Calculated properties

Q: What does PBE+D3(BJ) give for In3GaSe2S2 in P3m1 ((0001) biaxial strain, ε_∥ = +4.5%, ε_⊥ = 0) (remark: doubtful: the gap is so narrow that the bands may be crossed or inverted)?
A: The calculated smallest direct gap is 0.238 eV.

Task: estimate the PBEsol result for YNbO4 in I-4m2 (at 12 GPa).
Answer: lattice constant a 3.938 Å, lattice constant c 10.53 Å, density 5.001 g/cm³, mean distance to the nearest neighbour 1.974 Å, shortest distance from Y to its first shell of neighbours 2.091 Å and longest distance from Y to its first shell of neighbours 2.091 Å
In the lab, YNbO4 (β-fergusonite, C2/c) at ambient pressure shows a density of 5.57 g/cm³ (calculated from cell).

Q: What does PBE+D3(BJ) give for VSnSe4 in P-3m1 (+2.4% shear strain between [1-100] and [0001])?
A: The net moment is 0.2 μB per atom.

Task: estimate the PBEsol result for BaZrO2Se in P4/mmm (at p = 10 GPa).
Answer: lattice constant a 4.175 Å, lattice constant c 5.097 Å, density 6.345 g/cm³, mean distance to the nearest neighbour 2.353 Å, shortest distance from Se to its first shell of neighbours 2.548 Å and longest distance from Se to its first shell of neighbours 2.548 Å